Simulation summary

At the detailed balance with unit sticking on RPBE//rev-vdW-DF2 level, SiH3N(C(CH3)(NCH3))(CH3) adsorbed on Ru(10-15) (remark: the same calculation in rev-vdW-DF2 missed its lab check on binding energies) shows a log10 of the desorption rate constant in s⁻¹ at 200 °C of -5.8, a log10 of the desorption rate constant in s⁻¹ at 300 °C of -1.1 and a log10 of the desorption rate constant in s⁻¹ at 400 °C of 2.2.
At the detailed balance with unit sticking on optB88-vdW//rev-vdW-DF2 level, SiH2F2 adsorbed on Mo(110) (remark: the same calculation in rev-vdW-DF2 missed its lab check on binding energies; some starts fell apart, so it may be short-lived) shows a log10 of the desorption rate constant in s⁻¹ at 200 °C of -4.1, a log10 of the desorption rate constant in s⁻¹ at 300 °C of -0.5 and a log10 of the desorption rate constant in s⁻¹ at 400 °C of 2.0.
At the detailed balance with unit sticking on rev-vdW-DF2 level, SiI3CH2CHCH2 on Si-terminated CoSi2(111) (remark: this method missed its lab check on binding energies) shows a log10 of the desorption rate constant in s⁻¹ at 200 °C of 10.4, a log10 of the desorption rate constant in s⁻¹ at 300 °C of 12.0 and a log10 of the desorption rate constant in s⁻¹ at 400 °C of 13.1.
At the detailed balance with unit sticking on RPBE//rev-vdW-DF2 level, NHNH(ads) on W(110) (remark: the same calculation in rev-vdW-DF2 missed its lab check on binding energies) shows a log10 of the desorption rate constant in s⁻¹ at 200 °C of -13.2, a log10 of the desorption rate constant in s⁻¹ at 300 °C of -7.9 and a log10 of the desorption rate constant in s⁻¹ at 400 °C of -4.2.
According to detailed balance with unit sticking on optB88-vdW//rev-vdW-DF2, adsorbed SiHCl3 on the silicon-terminated (210) surface of TiSi (indexed with b < c < a) (remark: the same calculation in rev-vdW-DF2 missed its lab check on binding energies; some starts fell apart, so it may be short-lived) has a log10 of the desorption rate constant in s⁻¹ at 200 °C of 2.3, a log10 of the desorption rate constant in s⁻¹ at 300 °C of 4.8 and a log10 of the desorption rate constant in s⁻¹ at 400 °C of 6.5.
At the detailed balance with unit sticking on RPBE//rev-vdW-DF2 level, O2 on Si-terminated Mo5Si3(110) (remark: the same calculation in rev-vdW-DF2 missed its lab check on binding energies; some starts fell apart, so it may be short-lived) shows a log10 of the desorption rate constant in s⁻¹ at 200 °C of -6.3, a log10 of the desorption rate constant in s⁻¹ at 300 °C of -2.3 and a log10 of the desorption rate constant in s⁻¹ at 400 °C of 0.4.
At the detailed balance with unit sticking on optB88-vdW//rev-vdW-DF2 level, HCp adsorbed on the copper (111) surface (remark: the same calculation in rev-vdW-DF2 missed its lab check on binding energies) shows a log10 of the desorption rate constant in s⁻¹ at 200 °C of 10.9, a log10 of the desorption rate constant in s⁻¹ at 300 °C of 11.8 and a log10 of the desorption rate constant in s⁻¹ at 400 °C of 12.5.
According to detailed balance with unit sticking on RPBE//rev-vdW-DF2, HF adsorbed on Si-terminated tetragonal MoSi2(112) (remark: the same calculation in rev-vdW-DF2 missed its lab check on binding energies) has a log10 of the desorption rate constant in s⁻¹ at 200 °C of 13.2, a log10 of the desorption rate constant in s⁻¹ at 300 °C of 13.2 and a log10 of the desorption rate constant in s⁻¹ at 400 °C of 13.2.
At the detailed balance with unit sticking on r²SCAN+rVV10//rev-vdW-DF2 level, CH2NH/NiSi(111) with mixed Ni/Si termination (remark: the same calculation in rev-vdW-DF2 missed its lab check on binding energies) shows a log10 of the desorption rate constant in s⁻¹ at 200 °C of -10.5, a log10 of the desorption rate constant in s⁻¹ at 300 °C of -5.5 and a log10 of the desorption rate constant in s⁻¹ at 400 °C of -2.0.
At the detailed balance with unit sticking on RPBE//rev-vdW-DF2 level, SiH3N(CH3)2 on Si-terminated Mo3Si(110) (remark: the same calculation in rev-vdW-DF2 missed its lab check on binding energies) shows a log10 of the desorption rate constant in s⁻¹ at 200 °C of 7.9, a log10 of the desorption rate constant in s⁻¹ at 300 °C of 9.9 and a log10 of the desorption rate constant in s⁻¹ at 400 °C of 11.2.
At the detailed balance with unit sticking on r²SCAN+rVV10//rev-vdW-DF2 level, dmbd adsorbed on Ru/Si-terminated CsCl-type RuSi(110) (dmbd: 2,3-dimethylbutadiene) (remark: the same calculation in rev-vdW-DF2 missed its lab check on binding energies) shows a log10 of the desorption rate constant in s⁻¹ at 200 °C of 2.1, a log10 of the desorption rate constant in s⁻¹ at 300 °C of 5.0 and a log10 of the desorption rate constant in s⁻¹ at 400 °C of 7.0.
At the detailed balance with unit sticking on optB88-vdW//rev-vdW-DF2 level, Ir(EtCp)(chd) adsorbed on Ir(211) (chd: 1,3-cyclohexadiene) (remark: the same calculation in rev-vdW-DF2 missed its lab check on binding energies) shows a log10 of the desorption rate constant in s⁻¹ at 200 °C of -32.5, a log10 of the desorption rate constant in s⁻¹ at 300 °C of -23.4 and a log10 of the desorption rate constant in s⁻¹ at 400 °C of -17.1.
At the detailed balance with unit sticking on optB88-vdW//rev-vdW-DF2 level, CpAl(CH3CH(CH2)CH3)2 on Al/Ni-terminated NiAl(110) (remark: the same calculation in rev-vdW-DF2 missed its lab check on binding energies; some starts fell apart, so it may be short-lived) shows a log10 of the desorption rate constant in s⁻¹ at 200 °C of 6.3, a log10 of the desorption rate constant in s⁻¹ at 300 °C of 8.5 and a log10 of the desorption rate constant in s⁻¹ at 400 °C of 10.0.
According to detailed balance with unit sticking on RPBE//rev-vdW-DF2, CH2CCH2 on Al-terminated RuAl(100) (remark: the same calculation in rev-vdW-DF2 missed its lab check on binding energies) has a log10 of the desorption rate constant in s⁻¹ at 200 °C of 5.9, a log10 of the desorption rate constant in s⁻¹ at 300 °C of 7.9 and a log10 of the desorption rate constant in s⁻¹ at 400 °C of 9.3.
According to detailed balance with unit sticking on r²SCAN+rVV10//rev-vdW-DF2, TiCpCl3 adsorbed on Al-terminated Al3Ti(110) (remark: the same calculation in rev-vdW-DF2 missed its lab check on binding energies; may include the slab's own magnetism) has a log10 of the desorption rate constant in s⁻¹ at 200 °C of 5.5, a log10 of the desorption rate constant in s⁻¹ at 300 °C of 7.4 and a log10 of the desorption rate constant in s⁻¹ at 400 °C of 8.7.
At the detailed balance with unit sticking on optB88-vdW//rev-vdW-DF2 level, SiCl2(ads) on Rh(211) (remark: the same calculation in rev-vdW-DF2 missed its lab check on binding energies; some starts fell apart, so it may be short-lived) shows a log10 of the desorption rate constant in s⁻¹ at 200 °C of -21.7, a log10 of the desorption rate constant in s⁻¹ at 300 °C of -15.0 and a log10 of the desorption rate constant in s⁻¹ at 400 °C of -10.3.
At the detailed balance with unit sticking on r²SCAN+rVV10//rev-vdW-DF2 level, SiBr2 on the Si-terminated (021) facet of TiSi2 in the C49 structure (axis convention a < c < b) (remark: the same calculation in rev-vdW-DF2 missed its lab check on binding energies; some starts fell apart, so it may be short-lived) shows a log10 of the desorption rate constant in s⁻¹ at 200 °C of -9.2, a log10 of the desorption rate constant in s⁻¹ at 300 °C of -4.6 and a log10 of the desorption rate constant in s⁻¹ at 400 °C of -1.5.
At the detailed balance with unit sticking on rev-vdW-DF2 level, Al(C2H5)3 on Al-terminated Al3Ta(110) (remark: this method missed its lab check on binding energies; some starts fell apart, so it may be short-lived) shows a log10 of the desorption rate constant in s⁻¹ at 200 °C of 4.6, a log10 of the desorption rate constant in s⁻¹ at 300 °C of 7.0 and a log10 of the desorption rate constant in s⁻¹ at 400 °C of 8.8.
At the detailed balance with unit sticking on r²SCAN+rVV10//rev-vdW-DF2 level, CO2(ads) on Pt(111) (remark: the same calculation in rev-vdW-DF2 missed its lab check on binding energies) shows a log10 of the desorption rate constant in s⁻¹ at 200 °C of 11.4, a log10 of the desorption rate constant in s⁻¹ at 300 °C of 11.7 and a log10 of the desorption rate constant in s⁻¹ at 400 °C of 11.9.
According to detailed balance with unit sticking on optB88-vdW//rev-vdW-DF2, adsorbed AlClI2 on Al-terminated θ-CuAl2(001) (remark: the same calculation in rev-vdW-DF2 missed its lab check on binding energies) has a log10 of the desorption rate constant in s⁻¹ at 200 °C of -5.6, a log10 of the desorption rate constant in s⁻¹ at 300 °C of -1.7 and a log10 of the desorption rate constant in s⁻¹ at 400 °C of 1.0.
According to detailed balance with unit sticking on optB88-vdW//rev-vdW-DF2, AlH2F on the γ-TiAl(110) surface terminated by Al (remark: the same calculation in rev-vdW-DF2 missed its lab check on binding energies; a bond is so stretched that an adsorbate may be little more than its pieces) has a log10 of the desorption rate constant in s⁻¹ at 200 °C of -2.7, a log10 of the desorption rate constant in s⁻¹ at 300 °C of 0.7 and a log10 of the desorption rate constant in s⁻¹ at 400 °C of 3.0.
According to detailed balance with unit sticking on optB88-vdW//rev-vdW-DF2, CH3I on Si-terminated TaSi2(10-12) (remark: the same calculation in rev-vdW-DF2 missed its lab check on binding energies) has a log10 of the desorption rate constant in s⁻¹ at 200 °C of 9.4, a log10 of the desorption rate constant in s⁻¹ at 300 °C of 10.4 and a log10 of the desorption rate constant in s⁻¹ at 400 °C of 11.0.
According to detailed balance with unit sticking on optB88-vdW//rev-vdW-DF2, CH2CO* on the Ni-terminated δ-Ni2Si(100) surface (axes b < a < c) (remark: the same calculation in rev-vdW-DF2 missed its lab check on binding energies) has a log10 of the desorption rate constant in s⁻¹ at 200 °C of 3.8, a log10 of the desorption rate constant in s⁻¹ at 300 °C of 6.1 and a log10 of the desorption rate constant in s⁻¹ at 400 °C of 7.7.
According to detailed balance with unit sticking on rev-vdW-DF2, Al(iPr-amd)I2 adsorbed on Al/Co-terminated CoAl(110) (iPr-amd: N,N'-diisopropylacetamidinate) (remark: this method missed its lab check on binding energies; an adsorbate has partly split) has a log10 of the desorption rate constant in s⁻¹ at 200 °C of -18.5, a log10 of the desorption rate constant in s⁻¹ at 300 °C of -12.0 and a log10 of the desorption rate constant in s⁻¹ at 400 °C of -7.4.